Calculated properties

Within DFT (r2SCAN), CaO10S3 [P21/c] (remark: without LO-TO splitting) is found to have an ω_max(Γ) of 1403 cm^-1.

In2MgS4 [I-42m] was studied in r2SCAN+rVV10 (remark: without LO-TO splitting), where its ω_max(Γ) equals 350 cm^-1.